Mo2LaSi2C (P4/mmm, no. 123); PET-OMAD-S (machine-learned potential); volume per atom 16.0 Å^3/atom
Mn2CoAl (F-43m), +1% uniaxial strain along [001]; MACE-MPA-0 (machine-learned potential); E_strained − E_unstrained 0.373 meV atom⁻¹; uniaxial stress (+ tensile, − compressive) 0.998 GPa
Ba2SrAg (P4/mmm); PET-MAD-S 1.6 (machine-learned potential); volume per atom 46.5 Å^3/atom
Sn2AuSb (R-3m, no. 166); GGA-PBEsol; in-plane ρλ product 10.81 10⁻¹⁶ Ω m²; ρλ along the c-axis 9.820 10⁻¹⁶ Ω m²; polycrystalline Poisson's ratio ν (Hill average) 0.358; longitudinal wave velocity of the polycrystalline aggregate 3.301 km s⁻¹; transverse sound velocity v_t of the polycrystalline aggregate 1.553 km s⁻¹; θ_D^el 177.7 K
MnTi3Hf2 (R-3m, no. 166); GGA-PBEsol; E_f -0.05 eV atom⁻¹
L12 Pd3Fe, (110) biaxial strain, ε = +1.5%; PBEsol+DMFT; largest long-lived d-shell local moment in the paramagnetic state 3.018 μB; max. instantaneous d moment 3.118 μB
Si5Ge3 (P-43m, no. 215); r²SCAN; highest zone-center phonon frequency of the computed cell 473.3 cm⁻¹
Sb2Se2Te (R-3m, no. 166); vdW-DF3-opt1; lowest zone-center optical phonon frequency (negative if imaginary) 56.04 cm⁻¹
CuPd2V (P4/mmm, no. 123); HSE; E_f -0.23 eV atom⁻¹
Fe2Mn (Cmcm, no. 63), (100) biaxial strain, ε = +1.2%; MEAM (force field); E_strained − E_unstrained 2.069 meV atom⁻¹; ⟨σ_∥⟩ (tension positive) 2.325 GPa
Ba2GaVO6 (Fm-3m); HSE; computed band gap 2.85 eV
WMoSi2C4 (P3m1, no. 156); GGA-PBEsol; bulk modulus 236 GPa